[vdW-DF2] vanadium sulfide V5S8 (C2/m), Ta substitutional on vanadium (site 2 of 3), substitution level 1/10: density of electronic states g(E) within roughly 0.4 eV on either side of the Fermi level = 0.676 states/eV per atom, spin polarisation in the vicinity of the Fermi level = 31.30 %, maximum local spin moment = 1.708 μB